{"formula": "cubic Dy4Cu3Ga", "sg": "#229", "xc": "r²SCAN", "average vacancy-set energy [eV]": 1.36}
{"formula": "hexagonal Ti3Rh2Cd3", "sg": "#189", "xc": "r²SCAN", "remark": "the magnetic order is undecided", "maximum magnetic moment on an individual atom [μB]": 0.22, "magnetic polarization J [T]": 0.00, "magnitude of the spin polarization at the Fermi level [%]": 0.00, "energy of the lowest non-ferromagnetic order relative to the ferromagnetic state [meV per magnetic atom]": -3}
{"formula": "monoclinic Ti3Te4", "sg": "#12", "xc": "r²SCAN", "magnetic moment [Bohr magnetons per atom]": 0.6}
{"formula": "triclinic Pd6Al5", "sg": "#2", "case": "without spin polarization", "xc": "r²SCAN", "density [g/cc]": 7.83, "cohesive energy (E_coh) [eV atom⁻¹]": 4.66, "electronic density of states at the Fermi level N(EF) [per eV per atom]": 0.342}
{"formula": "monoclinic Ag16Cd7CrSi8O32", "sg": "#5", "xc": "r²SCAN", "computed E_gap [eV]": 0.2}
{"formula": "fcc Fe", "sg": "Fm-3m", "case": "(111) surface, sites: 1", "xc": "RPA, on RPBE's structures", "RPA adsorption energy of H [eV]": -0.41}
{"formula": "ThRh3B", "sg": "Pm-3m", "xc": "r²SCAN", "G [GPa]": 67, "E-modulus [GPa]": 181}
{"formula": "orthorhombic ordered Hf0.5Ti1.5N", "sg": "#38", "case": "neutral vacant N site (Va_N)", "xc": "r²SCAN", "change in total supercell magnetisation on introducing a vacancy [μB]": 0.00}